DFT results

According to DD-RSH-CAM+SOC, C20H8I2Mn2O8S2 [P-1] has a computed band gap of 4.42 eV.

At the DFT-r2SCAN level, CoS5U2 [C2/c] (+1.5% biaxial strain in the (001) plane) shows a computed band gap of 0.00 eV.

According to DFT-HSE06, O8ScTa2V [P2] has a computed band gap of 2.88 eV.

According to GW (G0W0 from r²SCAN), F6Li2Si [P321] (on the lattice of Li2GeF6) has a computed band gap of 13.05 eV.

At the evGW0@PBEsol level, IrRbS2 [P-3m1] shows a computed band gap of 2.09 eV.

At the DFT-PBEsol level, Ni3PtTa8 [Ibam] shows a computed band gap of 0.00 eV.

According to HSE12, TiAgZn2 [Fm-3m] has a computed band gap of 0.00 eV.

According to DFT-PBEsol, monoclinic O4WZn (+1% uniaxial strain along [001]) has a computed band gap of 2.81 eV.